Calculated properties

Calculations on the band of the rock of CH3 bonded to Si (the highest in wavenumber of 3 such; 3 modes per cell) at the reacting site after the step O-H* + SiMe3(NMe2) → O-SiMe3* + HNMe2 on (001) facet of monoclinic ZrO$_{2}$ hydroxylated to 7.5 bridging OH sites per nm² (cell area 1.1 nm²) with rev-vdW-DF2 (remark: not checked against measurements; the product may have lower forms) yield an IR intensity per cell from the dynamic dipole normal to the surface of 27 km/mol. Calculations on AlFI$_{2}$* dissociation to AlFI* + I* on the (110) face of Al-terminated D0₂₃ (ZrAl3-type) ZrAl$_{3}$ with RPBE//rev-vdW-DF2 yield a barrier height from the adsorbed reactant to the transition state of 0.08 eV and an energy of the activated complex relative to the reactant in the gas phase of -1.64 eV. With r2SCAN on HSE06 geometries, we obtain for the ($\mathrm{B_{Si}}$–$\mathrm{P_{Si}}$) defect complex in sinoite (Si$_{2}$N$_{2}$O) (-1 charge state, S = 1/2, symmetry close to C1) (remark: this charge is never the stable one) an integrated spin density summed over all B sites of 0.06 electrons, an integrated spin density summed over all N sites of 0.26 electrons, an integrated spin density summed over all O sites of 0.14 electrons, an integrated spin density summed over all P sites of 0.41 electrons and an integrated spin density summed over all Si sites of 0.12 electrons. Calculations on Be migration by the vacancy mechanism in NbC [Fm-3m] (on Nb's site, paired with a vacancy of Nb) with PBEsol on r2SCAN geometries (remark: not checked against measurements; the ideal crystal is unstable in this method) yield an E$_{b}$(solute–vacancy), with E$_{b}$ > 0 for attraction of -0.15 eV. With r2SCAN+rVV10, we obtain for the reaction O-H* + SiH3(NsBu2) → O-SiH2(NsBu2)* + H2 (first ligand exchange; NsBu2 = di-sec-butylamido) on SiO$_{2}$(101) (α-cristobalite, 4.9 single silanols/nm²) (1.63 nm² supercell) a highest occupied level of the slab relative to the vacuum level before the reaction of -8.31 eV, a pre-reaction slab LUMO (vs. vacuum) of -1.60 eV and an out-of-plane dipole moment change per cell from the starting surface to the transition state (outward positive) of 0.43 e Å. Calculations on BAs (F-43m) with 6.25% of the As atoms replaced by Se (2.3×10²¹ cm⁻³) (without spin-orbit coupling, periodic arrangement of neutral dopant atoms, undoped bulk r2SCAN cell dimensions) with r²SCAN (remark: the same calculation in HSE06 missed its lab check) yield an optical effective mass of the undoped host in the rigid-band approximation at the same electron concentration of 0.404 m₀ and an unscreened Drude plasma frequency of the pure host with equivalent rigid-band electron doping of 2.79 eV. With RPBE on r2SCAN geometries, we obtain for $\mathrm{Cd_{W}}$ in cubic WN [Pm$\bar{3}$m] (remark: not checked against measurements) a heat of solution of cadmium (references: bulk Cd and bulk W) of 4.24 eV. With r²SCAN, we obtain for an O atom (bonded to 2 Ga and 2 Zn; 2.88 Å from the defect) at interstitial H (charge -1; as a hydroxyl; nearest metals Ga at 2.2 Å, Ga at 2.2 Å, Zn at 2.4 Å, Ga at 2.9 Å and Ga at 3.1 Å) in amorphous oxide of Ga and Zn in the atomic ratio 2:1 (remark: such values missed their lab check; a learned potential made the glass; metals trap two of the electrons) a nuclear quadrupole coupling constant C_Q of ¹⁷O of 2.50 MHz and a η (EFG) of 0.78. With r2SCAN with HSE06 band edges, we obtain for $\mathrm{S_{O}}$ in cubic La$_{2}$O$_{3}$ (under the most favourable growth conditions for the dopant, Δμ_S = -5.02 eV and Δμ_O = -6.12 eV relative to the elemental phases) (remark: not checked against measurements) a formation energy (charge +3, Fermi level at VBM) of -1.92 eV, a formation energy (charge +2, Fermi level at VBM) of -1.50 eV, a formation energy (charge +1, Fermi level at VBM) of 0.62 eV, a formation energy (charge 0, Fermi level at VBM) of 1.91 eV, a formation energy (charge -1, Fermi level at VBM) of 6.37 eV and a midgap formation energy of 1.91 eV. With r²SCAN, we obtain for a (100) slab of tetragonal VAl$_{3}$ [I4/mmm] (D022 structure, 16.8 Å slab, relaxed in the 1×1 surface cell, cleaved between planes 1.87 Å apart, V and Al outermost on both faces, V atom 0.15 Å below the outermost atom) (remark: r2SCAN probably overstates the clean faces' magnetism) an outward relaxation relative to the bulk-terminated position of -0.07 Å, a lateral atomic relaxation from the bulk-truncated position of 0.00 Å, a q$_{Bader}$ of 0.12 e, a shortest vanadium-aluminum distance of 2.61 Å and an on-site magnetic moment m of 1.61 μB. With HSE06, we obtain for N on O's site near the interface of amorphous SiO2 on amorphous InGaZnO4 (1.3 Å into the amorphous InGaZnO4 from interface 1, at a site bonded to 1 Ga + 2 In) (remark: one site in one model; includes a wider rearrangement of the stack; not converged with the cell's size; this method missed its lab check) a defect effective U parameter centered on charge state +2 of 0.12 eV and a defect effective U parameter centered on charge state +1 of -0.68 eV. With PBEsol on r2SCAN geometries, we obtain for Ge diffusion via vacancies in hexagonal TaN [P$\bar{6}$m2] (substitutional on the N site, paired with V_N) (remark: not checked against measurements; activation energies built on it missed their lab check) a migration barrier within the (001) plane of 4.27 eV, an upper bound on the 3D migration barrier of 7.44 eV and an energy of the highest solute–vacancy exchange transition state above the lowest-energy solute–vacancy pair of 3.56 eV. With rev-vdW-DF2, we obtain for an adlayer of atomic P on Al/Cu-terminated θ-CuAl2(101) (1.41 nm² cell) (remark: not checked against measurements; the surface itself rearranges; may be far too high, as forms that rebuild the surface were set aside) a mean reaction energy per adsorbate for forming the adlayer from PH$_{3}$(g) and H$_{2}$(g), at 10.7 nm⁻² of -0.64 eV and a mean reaction energy per adsorbate for forming the adlayer from PH$_{3}$(g) and H$_{2}$(g), at 12.8 nm⁻² of -0.55 eV. Calculations on the reaction Y-O + NH3 → Y-NH2 + H-O of one molecule with one Y-O bond in amorphous Y2Si2O7 (at one 2.26 Å bond picked for a low transition state and for a low product, with the attacked Y bonded to 8 O, and the leaving O to 1 Si and 2 Y at angles of 98° and 141° to the bond) with r2SCAN+rVV10 (remark: barely checked against measurements; a learned potential made the glass; other bonds change too; probably about 0.2 eV too low, to judge by coupled cluster on molecules; the search is unsure in glasses with a metal; the attacked bond doesn't fully break) yield an E$_{TS}$ (vs. free gas + empty glass) of -0.09 eV and a barrier to reaction from the molecule's energetically most favourable state beside the bond of 0.72 eV. Calculations on an ordered monolayer of the thiol C12H10S (R-SH → RS* + ½ H2, R = biphenyl-4-yl) on bare NiAl(110) (4.33 molecules per nm², 2 per cell) with optB88-vdW on rev-vdW-DF2 geometries (remark: not checked against measurements; noisy by about 0.05 eV) yield a WF of the uncoated surface of 4.87 eV. Calculations on [As(C$_{2}$H$_{3}$O$_{2}$)$_{2}$(OH)(H$_{2}$O)] in water (seesaw, singlet, ligand bound by 2 carboxyl O; ligand, in any protonation state: acetate) with B3LYP-D4/C-PCM with 12 explicit outer waters yield a mean As–O_carboxyl distance of 1.909 Å, an average As–OH bond length of 1.775 Å, an average As–OH₂ bond length of 2.697 Å, a number of H-bonds donated to outer-shell waters of 2 and a count of accepted hydrogen bonds from outer-sphere water of 5. Calculations on the ($\mathrm{Sn_{Ga}}$–$\mathrm{Va_{O}}$) defect complex in monoclinic Ga$_{2}$O$_{3}$ (CN(Ga site) = 4 O at 1.84 Å on average, CN(O site) = 3 Ga at 1.91 Å on average, total moment 1 μ_B in the +2 charge state and 0 μ_B in the +1 charge state, using the metastable structure of the +2 charge state) with DD-r2SCAN (remark: one charge is never the lowest (negative U); the pair isn't bound at some charges; such values missed their lab check) yield a vertical PL energy, conduction band electron captured by the defect at q = +2 of 2.55 eV and a vertical photoionisation energy for electron release from charge state +1 of 4.71 eV. Calculations on an O atom (bonded to Mo) of intact adsorbed MoO2Cl2 on wurtzite (B4) ZnO with a bare (10$\bar{1}$0) surface (θ = 0.75 nm⁻²) with PBEsol ΔSCF on r2SCAN+rVV10 geometries (remark: its lab check passed, but had no case like this; partly dissociated, with a bond stretched by over 18%; at best metastable, as a reacted form is lower; less sure, as electrons probably drifted into a level that the hole pulls down) yield an O 1s binding energy (referenced to the vacuum level of the adsorbate-free surface, calibrated to one measured line) of 536.49 eV and a XPS chemical shift of O 1s from the substrate component of 0.88 eV. Calculations on the removal of one surface atom as Au(g) on clean Au(100) surface after uptake of 0.7 F atoms/nm² (1.34 nm² surface cell) with r2SCAN+rVV10 (remark: not checked against measurements; an upper bound) yield a lowest-energy removal cost among the sites examined, any ligands taken off the surface of 4.29 eV. Calculations on Hf on Ti's site in TiSi2 [Cmcm] with PBEsol on r2SCAN geometries (remark: not checked against measurements) yield a heat of solution of hafnium (references: bulk Hf and bulk Ti) of 0.24 eV. With r2SCAN+rVV10, we obtain for a Zr atom (bonded to 4 N, and to F of the surface) of intact adsorbed Zr(NMe2)4 on Si(100)-(2×1), with one F on each dimer atom (coverage 0.85 per nm²) (remark: at best metastable, as a reacted form is lower) a length of the shortest zirconium–nitrogen bond of 2.00 Å, a d$_{max}$(Zr–N) of 2.42 Å, a bond length between adsorbate Zr and surface F of 2.27 Å and a z coordinate relative to the highest non-hydrogen atom of the slab without adsorbate of 2.1 Å. With LAK on r2SCAN geometries, we obtain for an O atom (bonded to 1 In and 2 Ga; 3.06 Å from the defect) at an O vacancy holding one H (charge +1; as H on metal; the missing O was bonded to 2 In and 1 Ga; nearest metals Ga at 1.9 Å, In at 2.7 Å, Ga at 3.0 Å, Ga at 3.2 Å and In at 3.2 Å) in amorphous In-Ga oxide (In:Ga = 1:2) (remark: such values missed their lab check; a learned potential made the glass) a nuclear quadrupole coupling constant C_Q of ¹⁷O of 4.33 MHz. Calculations on the surface reaction SiH$_{4}$* + F* ⟶ SiH$_{3}$* + HF* over Si-terminated NbSi$_{2}$(10$\bar{1}$2) with 16.3 nm⁻² of preadsorbed F (surface cell area 1.53 nm²) with harmonic transition-state theory on rev-vdW-DF2 (remark: this method missed its lab check on clean surfaces' barriers; the surface itself rearranges; the layer rearranges into a higher form than its reference, and a lower one may exist; the layer has a lower arrangement that the search missed; may include a further rebuilding of the surface; only an estimate, as no saddle converged) yield a lg(k$_{rev}$/s⁻¹) at 300 °C, site-normalised, unit coverages of 2.0. Calculations on the recoil ejection of SiCl from the surface of β-Si$_{3}$N$_{4}$ (0001) face with 6.0 Cl/nm² plus 6.0 NH/nm² (outward-normal kick to SiCl (3× Si-N surface bonds, Si at −1.80 Å relative to the highest atom), 1.50 nm² cell area, 0 K, one trajectory, 33.22 eV recoil, fragment comprising the kicked atoms and ligands that remained bound to them, less any that dissociated) with r2SCAN molecular dynamics yield a surface-normal kinetic energy of the escaping fragment at 43.42 fs of 14.97 eV, a surface-normal kinetic energy of the escaping fragment at 50.99 fs of 13.51 eV, a surface-normal kinetic energy of the escaping fragment at 58.83 fs of 12.48 eV, a surface-normal kinetic energy of the escaping fragment at 101.38 fs of 1.29 eV and a surface-normal kinetic energy of the escaping fragment at 119.38 fs of 1.11 eV.